Computed values

| Formula | Symmetry | Case | Theory | Result |
|---|---|---|---|---|
| alpha-GeSe | Pnma, orthorhombic | Li dopant on a Ge site (Li_Ge) | r²SCAN+rVV10 | closest lithium–selenium distance, charge state -1 2.51 Å; distance of the Li atom from the lattice site, charge -1 0.14 Å |
| GaAs | F-43m, cubic | Se substituting for As at the (111) coherent twin boundary, rotational twin, charge state +1 | r²SCAN (VASP) | Bader charge of Se at the site nearest the fault plane -0.7 e; d_min(Se–Ga) at the site closest to the fault plane 2.566 Å; distance of the Se atom from its nominal position when occupying the site nearest the fault plane 0.00 Å; net atomic charge of Se from Bader analysis, far from the fault -0.7 e; d_min(Se–Ga) far from the fault 2.566 Å; Se off-site displacement (far from the fault plane) 0.00 Å |